Calculated properties

When CrTi2(PO4)3 (space group C2/c) is calculated with r²SCAN+U, the largest spin moment within a sphere is 3.23 μB and the best other order less best altermagnet is -47 meV per magnetic atom.